r2SCAN predicts that WC (tungsten carbide) [P63/mmc] (treated as non-magnetic) has a density ρ of 15.50 g/cm^3, a cohesive energy of the solid of 7.73 eV per atom and a DOS at the Fermi level of 0.308 per eV per atom. Experimentally, WC (P-6m2) has a density of 15.77 g/cm³ (X-ray) and a cohesive energy of 376 kcal/mol, or 8.15 eV per atom. r2SCAN predicts that InAl3Te6 (indium aluminum telluride) [P31] has a density ρ of 4.71 g/cm^3, an E_hull (compound itself excluded from the hull) of 12 meV per atom and a cohesive energy of the solid of 3.20 eV per atom. r2SCAN gives the Nb-Pt-Cd compound Nb6PtCd [Pm-3] a density ρ of 10.08 g/cm^3, an E_hull (compound itself excluded from the hull) of 91 meV per atom, a cohesive energy of the solid of 5.83 eV per atom and a DOS at the Fermi level of 1.26 per eV per atom. r2SCAN predicts that LaAsO4 [I41/amd] has a density ρ of 5.13 g/cm^3, an E_hull (compound itself excluded from the hull) of 15 meV per atom and a cohesive energy of the solid of 5.59 eV per atom. r2SCAN+D4 gives Sb2AsSe2 [C2/m] a density ρ of 5.90 g/cm^3 and an E_hull (compound itself excluded from the hull) of -3 meV per atom. r2SCAN predicts that Ta14CsSi14N35 [P-3] has a density ρ of 7.07 g/cm^3, an E_hull (compound itself excluded from the hull) of 57 meV per atom, a cohesive energy of the solid of 6.63 eV per atom and a DOS at the Fermi level of 0.23 per eV per atom. r2SCAN predicts that K2BaAu4 [Pmma] has a density ρ of 7.81 g/cm^3, an E_hull (compound itself excluded from the hull) of 9 meV per atom, a cohesive energy of the solid of 3.02 eV per atom and a DOS at the Fermi level of 0.20 per eV per atom. r2SCAN+U+rVV10 predicts that GeRuO3 [R-3] (treated as non-magnetic) has a density ρ of 7.22 g/cm^3. r2SCAN predicts that Ti2VC3 (titanium vanadium carbide) [C2/m] has a density ρ of 5.23 g/cm^3, an E_hull (compound itself excluded from the hull) of 18 meV per atom, a cohesive energy of the solid of 6.98 eV per atom and a DOS at the Fermi level of 0.36 per eV per atom. r2SCAN+rVV10 predicts that Cs3Bi2Ta3O12 [C2/m] has a density ρ of 6.43 g/cm^3 and a cohesive energy of the solid of 5.78 eV per atom. r2SCAN gives CdO [Fm-3m] a density ρ of 8.18 g/cm^3, an E_hull (compound itself excluded from the hull) of -339 meV per atom and a cohesive energy of the solid of 3.21 eV per atom. When it is measured, the density is 8.15 g/cm³ (293 K, crystalline) and the cohesive energy is 3.2 eV per atom (rocksalt). PBE0 predicts that Al4La4SrLi10SiO20 [Cm] has a density ρ of 4.34 g/cm^3 and an E_hull (compound itself excluded from the hull) of 32 meV per atom.